Calculated properties

LaHSe2 [P21/m]
functional: PBEsol+D3(BJ)
remark: doubtful: it includes the strain energy of another functional's geometry
formation energy: -1.2 eV per atom

Ga2ZnLu [P4/mmm]
functional: DFT-HSE06
formation energy: -0.5 eV per atom

Zr2GaN [R-3m]
functional: DFT-PBEsol
formation energy: -1.2 eV per atom

In3AlAs2Bi2 [P3m1]
functional: DFT-HSE06
formation energy: -0.2 eV per atom

KLuTe2 [R-3m]
functional: DFT-r2SCAN
formation energy: -1.6 eV per atom

BaSbH [R3m]
functional: DFT-r2SCAN
formation energy: -0.7 eV per atom

Al4CuPt [R-3m]
functional: DFT-PBEsol
formation energy: -0.5 eV per atom

Sc2TeSeH2 [P-6m2]
functional: DFT-r2SCAN
formation energy: -1.2 eV per atom

HgCdSeTe [R3m]
functional: WC
formation energy: -0.3 eV per atom

BaAsBS4 [C2/m]
functional: DFT-r2SCAN
formation energy: -1.0 eV per atom

MoW2VSi8 [P4/mmm]
functional: LAK
formation energy: -0.3 eV per atom

AlInAsSb [P-4m2]
functional: DFT (LDA)
remark: doubtful: it includes the strain energy of another functional's geometry
formation energy: -0.2 eV per atom